Calculated properties

| Formula | Space group | Case | Functional | Remark | Formation energy [eV] |
|---|---|---|---|---|---|
| TiSn2PtS8 | P2/m | neutral S-on-Sn antisite (site 1 of 2), 24-atom cell, from the pure elements | DFT (LDA) | doubtful: it includes the strain energy of another functional's geometry | 2.56 |